We ran optB86b-vdW on As2TiV (Pmc2_1) (keeping the VCrAs2 lattice) and found that its D(E) averaged from about 0.2 eV below to about 0.2 eV above E_F is 0.723 states/eV per atom.
We ran PBEsol on Ag3Ta5 (C2/m) (keeping the Mo5Ag3 lattice) and found that its D(E) averaged from about 0.2 eV below to about 0.2 eV above E_F is 0.756 states/eV per atom.
When In3S2Te2 (C2/m) (keeping the Y3Te2S2 lattice) is calculated with PBEsol, the D(E) averaged from about 0.2 eV below to about 0.2 eV above E_F is 0.283 states/eV per atom.
We ran PBEsol on Al4Co2Sc3 (P-6) (FM) and found that its D(E) averaged from about 0.2 eV below to about 0.2 eV above E_F is 0.632 states/eV per atom, its spin polarization around the Fermi energy is -5.06 % and its largest local spin magnetic moment μ_spin is 0.494 Bohr magnetons.
We ran WC on CGeSn8 (R3m) and found that its D(E) averaged from about 0.2 eV below to about 0.2 eV above E_F is 0.210 states/eV per atom.
When CoFe3N4 (P-43m) ((001) plane strained biaxially by +1.5%, remaining dimensions unchanged) is calculated with PBEsol, the D(E) averaged from about 0.2 eV below to about 0.2 eV above E_F is 0.561 states/eV per atom, the elastic strain energy is 7.760 meV/atom and the mean in-plane normal stress in the tension-positive convention is 8.850 GPa.
When Bi4Hf2Ta3 (Cm) is calculated with r2SCAN-L, the D(E) averaged from about 0.2 eV below to about 0.2 eV above E_F is 0.616 states/eV per atom.
We ran MS2 on VAu (Pm-3m) (remark: doubtful) and found that its D(E) averaged from about 0.2 eV below to about 0.2 eV above E_F is 1.038 states/eV per atom.
We ran SCAN+rVV10 on Al2IrMg4Pt (P-6m2) and found that its D(E) averaged from about 0.2 eV below to about 0.2 eV above E_F is 0.421 states/eV per atom.
When P4V3W (Pm) is calculated with HISS, the D(E) averaged from about 0.2 eV below to about 0.2 eV above E_F is 0.370 states/eV per atom.
When Ag5Ni4 (I4/mmm) is calculated with r2SCAN+rVV10, the D(E) averaged from about 0.2 eV below to about 0.2 eV above E_F is 0.568 states/eV per atom, the spin polarization around the Fermi energy is -48.36 % and the largest local spin magnetic moment μ_spin is 0.637 Bohr magnetons.
When Rh3TiZr2 (Immm) (uniaxial strain ε = +3% along [001]) is calculated with PBEsol, the D(E) averaged from about 0.2 eV below to about 0.2 eV above E_F is 0.441 states/eV per atom, the elastic strain energy is 7.690 meV/atom and the axial stress under uniaxial loading (tensile positive) is 5.173 GPa.